Computed values

Compound, Symmetry, Method, Volume per atom [Å³ per atom]
tetragonal AgAl4NiRu2, "P4mm, No. 99", r²SCAN, 13.6
trigonal GaNaO8W2, "P-3m1, No. 164", r²SCAN, 14.5